First-principles data

Formula & Symmetry & Case & Functional & Remark & Substitution energy [eV] \\
\hline
Heusler TiCu$_{2}$Al & - & Ti-site Ga (Ga$_\text{Ti}$), 1 in 8 & r²SCAN & - & 1.29 \\
V$_{3}$Te$_{2}$ & I4/mmm, tetragonal & Te-site Se (Se$_\text{Te}$), 1 in 10 & r2SCAN+D3(BJ) & - & -0.82 \\
TaMoSi & P$\bar{6}$2m, hexagonal & Si-site Sb (Sb$_\text{Si}$) (6-fold site), 1 in 9 & r²SCAN & - & 3.22 \\
Zr$_{2}$TiMoC$_{4}$ & R3m, rhombohedral & C-site B (B$_\text{C}$) (next to 3 Mo and 3 Zr), 1 in 16 & PET-OMAD-S (machine-learned potential) & - & 0.07 \\
Na$_{2}$SrThTe$_{4}$ & P2/m, monoclinic & Te-site Cl (Cl$_\text{Te}$) (next to 3 Na, 1 Sr and 2 Th), 1 in 16 & HSE06 & - & -0.28 \\
MgAgSe$_{2}$O$_{6}$ & C2/m, monoclinic & Se-site Sb (Sb$_\text{Se}$), 1 in 6 & r²SCAN & - & 0.17 \\
HfTaNb & P3m1 & Zr substituting for Nb, 1 in 9 & MS1 & doubtful: it includes the strain energy of another functional's geometry & 0.33 \\
Cu$_{9}$GaAl$_{2}$ & P4/mmm, tetragonal & Al-site Si (Si$_\text{Al}$), 1 in 8 & r²SCAN & - & 0.62 \\
Ti$_{2}$MoSb & P4/mmm, tetragonal & Ti-site Ta (Ta$_\text{Ti}$), 1 in 16 & r2SCAN+D3(BJ)-ATM+SOC & - & 0.66 \\
Ti$_{5}$Ru$_{6}$Zn & C2/m, monoclinic & Ti-site Hf (Hf$_\text{Ti}$) (site 2 of 3), 1 in 10 & PBEsol & - & 0.14 \\
β-FeSi$_{2}$ & - & Si-site Ir (Ir$_\text{Si}$) (site 2 of 2), 1 in 16 & r2SCAN+rVV10 & doubtful: it includes the strain energy of another functional's geometry & 2.20 \\
ZrSn$_{4}$S$_{4}$Se$_{6}$ & P3m1, trigonal & Se-site P (P$_\text{Se}$) (site 4 of 6), 1 in 18 & PET-OMat-S+D3(BJ) (machine-learned potential) & - & 1.67 \\
Mg$_{3}$AuZn$_{2}$ & P4/mmm, tetragonal & Zn-site Cd (Cd$_\text{Zn}$), 1 in 8 & r2SCAN+rVV10 & doubtful: it includes the strain energy of another functional's geometry & 0.02 \\
Ta$_{2}$Nb$_{3}$C$_{2}$N$_{3}$ & P3m1, trigonal & C-site Se (Se$_\text{C}$) (next to 6 Ta), 1 in 8 & mBEEF & doubtful: it includes the strain energy of another functional's geometry & 1.72 \\
Ta$_{4}$W$_{3}$ & R$\bar{3}$m, rhombohedral & Ta-site vanadium (next to 5 Ta and 3 W), 1 in 16 & r2SCAN+SOC & - & 0.06 \\
CsBeCuS$_{2}$ & Cmme, orthorhombic & Be-site Mg (Mg$_\text{Be}$), 1 in 8 & PET-OMat-S (machine-learned potential) & - & -0.66 \\